First-principles data

When Fe$_{3}$TlCd$_{2}$ (P4/mmm, No. 123) is calculated with DFT (PBEsol), the magnetization M is 1.30 Bohr magnetons per atom.